Computed values

r2SCAN+rVV10 gives monoclinic CsMgPS4 [No. 11] a valence-band separation Ev1 − Ev2 of 0.08 eV.
r2SCAN+rVV10 predicts that monoclinic C17H19NO3 [No. 4] has a valence-band separation Ev1 − Ev2 of 0.00 eV.
r2SCAN+rVV10 gives C11H11N5O5 [P-1] a valence-band separation Ev1 − Ev2 of 0.25 eV.
DFT-r2SCAN gives Li5SbO4 [P21/m] a valence-band separation Ev1 − Ev2 of 0.27 eV.
r2SCAN+rVV10 predicts that tetragonal NH4NO3 [No. 113] has a valence-band separation Ev1 − Ev2 of 0.00 eV.
r2SCAN+rVV10 gives orthorhombic C10H14N8O5 [No. 59] a valence-band separation Ev1 − Ev2 of 0.00 eV.
DFT-r2SCAN predicts that tetragonal MgAu2F8 [No. 82] has a valence-band separation Ev1 − Ev2 of 0.00 eV.
DFT-r2SCAN gives KAgCrO4 [P21/m] a valence-band separation Ev1 − Ev2 of 0.00 eV.
DFT-r2SCAN predicts that orthorhombic (H3O)BePO4 [No. 33] has a valence-band separation Ev1 − Ev2 of 0.00 eV.
DFT-r2SCAN gives monoclinic Pb2Cd3(SeO3)4I2 [No. 13] a valence-band separation Ev1 − Ev2 of 0.00 eV.
r2SCAN+rVV10 gives Na6Br5Cl [C2/m] a valence-band separation Ev1 − Ev2 of 0.00 eV.
r2SCAN+rVV10 predicts that orthorhombic C7H9FO3 [No. 19] has a valence-band separation Ev1 − Ev2 of 0.00 eV.